First-principles data

A Ti substitutional on vanadium in LiVN2 [I-42d, #122] (1 out of 10) was studied in r2SCAN, where its total spin moment per cell equals 1 μB and its largest atomic spin magnetic moment equals 0.059 μB.
A Ba substitutional on Cs in Cs2VCl4Br2 [I4/mmm, #139] (1 out of 8) was studied in HSE06, where its total spin moment per cell equals 5 μB and its largest atomic spin magnetic moment equals 1.295 μB.